Simulation summary

Formula & Space group & Case & Method & Remark & Result \\
\hline
uncoated wurtzite-phase ZnO (10$\bar{1}$0) & - & ordered monolayer of the alcohol C18H38O (R-OH → RO* + H*, R = octadecyl, H* on a surface anion), Γ = 4.47 molecules nm⁻², 3/cell & rev-vdW-DF2 & this kind of calculation missed its lab check; such changes were mostly too negative; protons moved, so the layer isn't quite the equation's product & ΔWF upon coating (vacuum-level offset, band bending not included) -0.98 eV \\
ordered Mg$_{0.5}$Zn$_{0.5}$O & Pmc2$_1$, No. 26 & W dopant on a Zn site, chemically ordered alloy & r2SCAN & - & Bader charge of the W atom in charge state +4 3.08 e; Bader charge of the W atom in charge state +3 2.71 e; Bader charge of the W atom in charge state +2 2.28 e; Bader charge of the W atom in charge state +1 1.81 e; Bader charge of the W atom in charge state 0 1.69 e \\
m-ZrO$_2$(001) with a bridging OH density of 7.5 nm⁻² & - & etch step HBr(g) → Br (on 1 Zr) + H (on 1 O) (HBr splitting its H-Br bond, starting over Zr and O), 1.07 nm² supercell & r²SCAN+rVV10 & - & pre-reaction highest occupied energy level of the slab with respect to vacuum -7.10 eV; LUMO level of the slab before the etch step (E$_{vac}$ = 0) -2.71 eV; outward dipole moment of the cell with the products adsorbed, relative to the unreacted surface -0.20 e Å \\
gaseous AlMe(OSiH3) & - & name: methyl(siloxo)aluminium & binary-encounter-Bethe (BEB) theory on G0W0 levels//ωB97X-D3(BJ) & this method missed its lab check & maximum of the total ionization cross section σ$_{ion}$(E) for electron collisions 12.4 Å² \\
(010)-oriented monoclinic HfO$_2$ between two (001)-oriented TiN electrodes with O added at an areal density of 7.5 nm⁻² & - & O atom (bonded to 1 H at 0.99 Å, 1 Ti at 2.04 Å and 2 Hf at 2.25 to 2.51 Å; bonded to the added H; 2.2 Å into the monoclinic HfO2(010) from the electrode's outer plane) at interstitial H (2.1 Å into the monoclinic HfO2(010) from the electrode's outer plane) in a stack & LAK ΔSCF on r²SCAN geometries & atoms' shifts narrowly missed their lab check; one small model of the interface & XPS binding-energy shift of O 1s from the same atom's defect-free value 1.70 eV \\
alpha-Al$_2$O$_3$ & - & pair made of a Ga dopant on an Al site and a Zn dopant on an Al site, charge 0, spin 1/2, about C1 symmetry, nucleus: O with 4 Al at 1.87 to 2.01 Å, 2.52 Å from the atom with the most spin & HSE06 & HSE06, which gave the structure, may spread the hole too far & p-orbital spin population in the atom's PAW sphere 0.096 electrons \\
SiCl$_4$(a) → SiCl$_3$(a) + Cl(a) on Si-terminated TaSi$_2$(10$\bar{1}$2) predosed to a coverage of 17.7 Ta atoms/nm² & - & 1.53 nm² surface supercell & harmonic transition-state theory on optB88-vdW//rev-vdW-DF2 & the same calculation in rev-vdW-DF2 missed its lab check on clean surfaces' barriers; the surface itself rearranges; an adsorbed state may be short-lived; it may split as it lands; the layer has a lower arrangement that the search missed; the path may rise further; only an estimate, as no saddle converged; may be too fast, as any rise to the separated fragments isn't counted; further bonds break past the saddle & log10 of the rate constant of the forward reaction in s⁻¹ at 200 °C 12.4; log10 of the rate constant of the forward reaction in s⁻¹ at 300 °C 12.5; log10 of the rate constant of the forward reaction in s⁻¹ at 400 °C 12.6 \\
vapor-phase conversion of MoBr$_4$ and AlI$_3$ into MoBr$_3$I and AlBrI$_2$ by exchange of ligands & - & - & CCSD(T)//ωB97X-D3(BJ) & not checked against measurements & enthalpy of reaction at 298 K -13.9 kJ mol⁻¹ \\
tetragonal (P42/nmc) ZrO$_2$ co-doped with 3.12 at.% Ga and 3.12 at.% V (cation basis) & - & σ = 0, single SQS configuration, Zr$_{30}$GaVO$_{64}$ & HSE06 on r²SCAN+rVV10 geometries & not checked against measurements & E$_{HOMO}$ − E$_{HOMO}$(polar Pca2_1 phase), anion-aligned -0.17 eV; CBO with respect to the polar Pca21 phase, aligned at the anions 0.56 eV \\
zirconium in place of an ruthenium atom in amorphous Ru$_{80}$P$_{20}$ & - & unweighted average over sites & PBEsol on r²SCAN geometries & not checked against measurements; a learned potential made the glass; only 2 sites gave a value; sites were chosen for an easy hop of the host's atom & binding energy to a neighboring Ru vacancy (positive = attractive) 0.32 eV \\
SiH$_3$Cl* scission to SiH$_3$* + Cl* over Ni-terminated δ-phase Ni$_2$Si (100) (lattice axes b < a < c) carrying 2.9 preadsorbed CH$_2$CHCH$_2$ per nm² & - & 1.05 nm² surface supercell & rev-vdW-DF2 & not checked against measurements; the layer rearranges into a higher form than its reference, and a lower one may exist & reaction energy E$_{rxn}$, non-interacting separate adsorbates -0.28 eV \\
single rhodium atom on the (0001) face of hafnium & - & - & PBEsol & - & nearest-neighbor Hf distance at the lowest-energy site 2.51 Å; adsorption height at the most stable site, measured from the clean surface's topmost atom 1.75 Å; absolute value of the Hirshfeld-projected spin moment on the adatom, most stable site 0.00 μB; energy cost of moving from the fcc to the hcp hollow 0.367 eV \\
W_Mo defect in freestanding single-layer 2H-MoS$_2$ at +4% biaxial strain & - & - & HSE06 & a lower bound, as the guest's own compounds aren't counted; not checked against measurements & ΔE$_f$, neutral charge state, Mo-rich, W supplied by bcc W 0.13 eV; ΔE$_f$, neutral charge state, S-rich, W supplied by bcc W -2.64 eV \\
aqueous cleavage of the Si-O bond of Si(OH)3-OH by acetic acid & - & with 3 extra explicit water molecules and 1 M etchant, via an associative route & ωB97M-V/SMD//B3LYP-D4 & this method missed its lab check & Gibbs free energy of the intermediate (adduct) relative to the separated reactants at 25 °C 51.0 kJ mol⁻¹ \\
O interstitial in 1:1:2 (In:Ga:Zn) amorphous In-Ga-Zn oxide & - & at a site where it rests at charge 0 as a peroxide ion, with O bonded to Zn at 1.97 Å, In at 2.17 Å, and O bonded to Zn at 2.06 Å, Zn at 2.06 Å, Zn at 2.41 Å, Fermi level at the conduction band minimum, against ½O2 & DD-PBE0 & a learned potential made the glass; not checked against measurements, and a related check on crystals missed; a single hole may be bound too weakly; one site in one model & formation energy in charge state -1 0.13 eV \\
Ir(111) with no preadsorbed species & - & band of the bend of IrH bonded to 9 Ir (the higher in wavenumber of 2 such; one mode per cell) at the reacting site after the step H2O → OH* + H* (H2O dissociates at a bond to H), 1.0 nm² supercell & PBEsol & not checked against measurements; the product may have lower forms & integrated IR absorption intensity per cell, polarised along the surface normal 3.6 km/mol \\
OH-covered a-SiO$_2$ with 4.1 OH nm⁻² & - & reaction O-H* + O-POCl2* → (O)2POCl* + HCl (later ligand exchange; following O-H* + POCl3 → O-POCl2* + HCl; the grafted P is bonded to one O of the surface), surface cell area 1.45 nm² & RPBE//r²SCAN+rVV10 & r2SCAN+rVV10 missed its lab check on barriers; one patch of a glass that a learned potential made & barrier height 2.04 eV; reverse activation energy from the adsorbed products 1.94 eV \\
reaction TiF4* → TiF3* + F* on Al-terminated γ-TiAl(110) precovered with 3.7 CH3CH(CH2)CH3 per nm² & - & 1.37 nm² surface supercell & harmonic transition-state theory on rev-vdW-DF2 & this method missed its lab check on clean surfaces' barriers; the surface itself rearranges; may include a further rebuilding of the surface; any barrier to entering the layer is left out; may be too fast, as any rise to the separated fragments isn't counted & log10 of the probability of reaction per impinging gas molecule at 300 °C, provided the layer does not block it 0.0 \\
the aqueous cleavage of the Si-O bond of Si(OSiH3)3-OSiH3 (a cluster model of SiO2) by H2PO4⁻ & - & 3 further explicit waters, etchant at 1 mol/L, associative path & PBE0-D3(BJ)/SMD//B3LYP-D4 & this method missed its lab check & effective activation Gibbs energy at 25 °C (maximum rise above the lowest preceding minimum, reactants included) 61.1 kJ mol⁻¹; lg(k/s⁻¹) per bond from Eyring theory at 25 °C and c(etchant) = 1 mol/L 2.1 \\
CoSi$_2$ & Fm$\bar{3}$m, No. 225 & anti-site disordering, degree of long-range order 0.74 on a scale from 0 (random) to 1 (ordered), ferromagnetic initial guess & PBEsol & not fully relaxed & density of states at the Fermi level 0.42 states/(eV atom); energy per atom relative to the perfect crystal 0.199 eV/atom \\
gas-phase protolysis Co(Me-amd)2 + HI → Co(Me-amd)I + HMe-amd & - & HMe-amd: N,N'-dimethylacetamidine, Me-amd: N,N'-dimethylacetamidinate & ωB97X-D3(BJ) & - & molar reaction entropy Δ$_r$S at T = 298 K and p = 1 bar 43.5 J/(mol K); ZPE correction to ΔH$_{rxn}$ 17.7 kJ mol⁻¹ \\
As-doped diamond (Fd-3m) with [As] = 5.5×10²¹ cm⁻³ (3.12 at.% on C sites) & - & neutral dopants on a regular lattice, r2SCAN cell of the dopant-free crystal, SOC off & TASK on r²SCAN geometries & not checked against measurements & Fermi level relative to the conduction band minimum in the rigid-band model of the undoped host with the same number of electrons 0.674 eV; Fermi-level DOS of the undoped crystal in the rigid-band approximation (RBA) at the same electron density n 1.4e+22 per eV per cm³ \\
CuAu-I ordered In$_{0.5}$Ga$_{0.5}$As & - & Au dopant on a Ga site, ordered model with indium and gallium on alternate (001) planes (actual alloy mostly disordered), defect charge 0 & r2SCAN & such values missed their lab check; one k-point can split like atoms by about 0.3 eV & initial-state As 3d core-level shift (CLS, binding-energy scale) from the perfect lattice for one atom in the shell 2.5 Å from the defect center, ranked 3rd of the shell's 3 site classes by decreasing value -0.02 eV; mean initial-state As 3d binding energy shift from the pristine crystal for 2 atoms at 2.5 Å from the defect centre, 2nd highest in value of 3 inequivalent sets there 0.07 eV; initial-state As 3d BE shift vs. pristine bulk (one atom at 2.5 Å from the defect center, highest-valued of 3 distinct environments there) 0.18 eV; ΔE$_B$(As 3d) w.r.t. perfect bulk (initial-state approx., 1 atom, 4.9 Å from defect center) -0.05 eV \\
product complex of the gas-phase protolysis Ir(cod)Cp + CH3OH → Ir(CH3O)(cod) + CpH & - & singlet; cod: 1,5-cyclooctadiene & PBE0-D3(BJ)//ωB97X-D3(BJ) & not checked against measurements & ΔH(298 K) relative to separated reactants 80.0 kJ mol⁻¹ \\